Computed values

crystal	space group	system	theory	remark	result
(100)-oriented K₂Se₄TlV surface	#121	7.8 Å film	HSE12	doubtful: it includes the strain energy of another functional's geometry	γ_surf 0.16 J/m^2
Hf4SiC2	P21/m	neutral Hf vacancy (16-fold site), 28-atom cell	PBEsol	-	density of states within about 0.4 eV of the Fermi energy 0.443 states/eV per atom